First-principles data

Task: estimate the r2SCAN+rVV10 result for SrIrIn4 (space group No. 51).
Answer: DOS within ~0.4 eV of E_F 0.284 states/eV per atom

Task: estimate the r2SCAN meta-GGA result for Sc_Ti in a sheet of titanium dichloride (1 of 12 replaced).
Answer: work function 4.47 eV

Task: estimate the r2SCAN+rVV10 result for V_O[0] (next to 1 Mo and 1 Ti) in Ba3Ti2MoO9 (space group No. 164) (30-atom supercell).
Answer: DOS within ~0.4 eV of E_F 0.351 states/eV per atom

Q: What does PET-MAD-S 1.6 (machine-learned potential) give for Si_Tl in KTlTe5 (space group No. 8) (1 of 4 replaced)?
A: The energy of substitution is 1.85 eV.

Task: estimate the PET-MAD-S 1.6 (machine-learned potential) result for the (110) surface of Sr4Cu2Al3 (space group C2/m) (15.5 Å film).
Answer: surface energy σ 0.83 J/m2

Task: estimate the HSE06 hybrid DFT result for ScCuSeS (space group No. 8).
Answer: average distance from Se to its 3 nearest neighbors 2.543 Å and average distance from S to its 3 nearest neighbors 2.380 Å

Task: estimate the r2SCAN meta-GGA result for Cu_Ta in M-yttrium tantalate (space group No. 15) (doped with 25% copper).
Answer: lattice parameter a 6.926 Å, unit-cell parameter b 10.96 Å, lattice parameter c 5.043 Å and ΔV_atom/V_atom -0.523 %

Task: estimate the HSE06 hybrid DFT result for the (10-10) surface of La2RuCo3 (space group P63/mmc) (8.9 Å film) (remark: doubtful).
Answer: work function 2.29 eV